Calculated properties

Formula & Symmetry & System & Method & Remark & Result \\
\hline
YZr$_{3}$N$_{4}$ & Cmmm, orthorhombic & neutral Zr vacancy (V$_{Zr}$) (site 1 of 2), 32-atom host supercell, chemical potentials taken from the elemental phases & hybrid DFT (HSE06) & doubtful: it includes the strain energy of another functional's geometry & defect formation enthalpy ΔH$_{f}$ 4.2 eV \\
Zr$_{2}$TiSnS$_{2}$Se$_{6}$ & P1, triclinic & - & r2SCAN+D3(BJ) & doubtful: it includes the strain energy of another functional's geometry & energy relative to the composition-weighted average of ZrSnSSe$_{3}$ and ZrTiSSe$_{3}$ in their Cm forms 9.346 meV/atom \\
BiSbV$_{2}$O$_{8}$ & I$\bar{4}$, tetragonal & - & DFT (LDA) & - & electron effective mass 0.92 m0 \\
ordered Hf$_{0.5}$Zr$_{0.5}$TaSe$_{4}$ & Cm, monoclinic & I atom occupying a Se lattice site (I$_{Se}$) (site 6 of 8), sublattice concentration 1/16 & PET-MAD-S 1.6 (machine-learned potential) & doubtful: it includes the strain energy of another functional's geometry & substitution energy E$_{sub}$ 0.3 eV \\
Ba$_{2}$Cu$_{3}$Se$_{2}$O$_{2}$ & I4/mmm, tetragonal & (1 0 0) slab, film 8.0 angstroms in thickness & DFT-PBEsol & doubtful & N(E) within ~0.2 eV of E$_{F}$ 0.267 states/eV per atom \\
LaZrNi8B2 & P6/mmm & - & vdW-DF & - & N(E) within ~0.4 eV of E$_{F}$ 0.607 states/eV per atom \\
BaAsF & C2/m, monoclinic & (0 1 0) slab, film 8.9 angstroms in thickness & rev-vdW-DF2 & - & ionisation energy 2.6 eV \\
LiH$_{2}$AsOF$_{6}$ & Imma, orthorhombic & neutral Li vacancy (V$_{Li}$), 44-site supercell & r2SCAN+rVV10 & - & total spin moment m$_{s}$ of the cell 1 μ_B \\
ordered Zr$_{0.5}$Ti$_{2.5}$Co$_{2}$Si$_{3}$ & Amm2, orthorhombic & - & DFT-PBEsol & - & N(E) within ~0.4 eV of E$_{F}$ 0.779 states/eV per atom; energy relative to the composition-weighted average of Zr$_{3}$Co$_{2}$Si$_{3}$ and Ti$_{3}$Co$_{2}$Si$_{3}$ in their Cmcm forms 5.550 meV/atom \\
In2Ga5PAs6 & R3m & neutral As interstitial, 42-atom cell, from the pure elements & r2SCAN+D3(BJ)-ATM & doubtful: it includes the strain energy of another functional's geometry & defect formation enthalpy ΔH$_{f}$ 2.9 eV \\
Hf$_{8}$C$_{4}$N$_{3}$ & C2/m, monoclinic & - & DFT (r2SCAN) & - & N(E) within ~0.4 eV of E$_{F}$ 0.230 states/eV per atom \\
SrMgZn$_{2}$ & R$\bar{3}$m, rhombohedral & (11$\bar{2}$0) slab, film 4.6 angstroms in thickness & DFT-PBEsol & - & work function φ 3.3 eV \\
D022 niobium trialuminide & I4/mmm, tetragonal & Pd atom occupying a Nb lattice site (Pd$_{Nb}$), sublattice concentration 1/9 & PET-OMAD-S (machine-learned potential) & - & substitution energy E$_{sub}$ 0.5 eV \\
In$_{2}$NP & P3m1, trigonal & neutral N vacancy (V$_{N}$) (site 3 of 3), 36-atom host supercell, chemical potentials taken from the elemental phases & WC & doubtful: it includes the strain energy of another functional's geometry & defect formation enthalpy ΔH$_{f}$ 0.9 eV \\
CuCd$_{2}$GaS$_{4}$ & Cm, monoclinic & neutral antisite Cd on the Ga sublattice (Cd$_{Ga}$), 32-site supercell & mTASK & doubtful & total spin moment m$_{s}$ of the cell 0.321 μ_B; largest on-site spin moment 0.108 μ_B \\
ordered GeSe$_{0.5}$Te$_{0.5}$ & R3m, rhombohedral & ultrathin sheet, layer number N = 1 & hybrid DFT (HSE06) & doubtful & ionisation energy 4.2 eV \\